## La2OS2, film, in (010) orientation,, thickness t ≈ 8 Å (ordered-cell indices), Te substitution at the outermost S sites
GGA-PBEsol results
electron affinity (EA): 3.8 eV

## B2 TiCo in Pm-3m, Bi substituting for Co, 1 in 16
r2SCAN+rVV10 results
remark: doubtful: it includes the strain energy of another functional's geometry
substitution energy E_sub: 2.3 eV

## InPd2Zr, film, in (110) orientation,, thickness t ≈ 9 Å
HSE06 results
density of states within about 0.2 eV of the Fermi energy: 0.479 states/eV per atom

## monoclinic AgNa5As2S8 in Pm
GGA-PBEsol results
harmonic average of the effective mass of holes over crystal directions: 1.306 m0
median ħω of optical transitions: 5.681 eV
enthalpy of mixing ΔH_mix from the Pmn21 end members Ag3AsS4 and Na3AsS4: 7.138 meV per atom

## (0001)-oriented trigonal AlCuW surface in P3_112, t_film = 4.2 Å
EAM (force field) results
surface energy: 1.6 J m-2

## (110)-oriented cubic AlIrRuTi surface in F-43m, t_film = 12.8 Å
LDA results
remark: doubtful: it includes the strain energy of another functional's geometry
surface energy: 2.9 J m-2

## tetragonal TlLi2I2Cl in I-42m
r²SCAN results
me*: 0.48 m0

## (100)-oriented tetragonal TiMgLi2O4 surface in I-4m2, t_film = 6.0 Å
GGA-PBEsol results
electron affinity (EA): 3.7 eV

## PbSe3 in Pnma, neutral Se vacancy (2-fold site), 32-atom cell, Pb-rich
PET-OMAD-S (machine-learned potential) results
formation energy E_f: 0.4 eV

## trigonal VBr2 in P-3m1, He_i⁰ center, 27-atom supercell, V-rich conditions
r2SCAN+rVV10 results
remark: not the ground state
formation energy E_f: 0.4 eV

## TlPbBr3 in Cmcm
r²SCAN results
mean atomic volume: 35 Å^3/atom

## tetragonal Ni3Ta2 in P4/nmm
OFR2 results
remark: doubtful: it includes the strain energy of another functional's geometry
formation energy: -0.3 eV/atom